{"compound": "cubic ordered Ba0.5Ca0.5", "space_group": "Fd-3m, #227", "system": "at the lattice parameters of BaSr", "method": "r²SCAN", "remark": "doubtful", "electrons' mean free path at 300 K [nm]": 9.744}
{"compound": "cubic GaZr3", "space_group": "Pm-3m, #221", "system": "at the lattice parameters of Zr3Sn", "method": "r²SCAN", "electrons' mean free path at 300 K [nm]": 3.469}
{"compound": "cubic Al2PdPt", "space_group": "Fm-3m, #225", "method": "r²SCAN", "electrons' mean free path at 300 K [nm]": 11.78}
{"compound": "cubic InCa3O", "space_group": "Pm-3m, #221", "system": "at 2 GPa", "method": "GGA-PBEsol", "electrons' mean free path at 300 K [nm]": 4.588}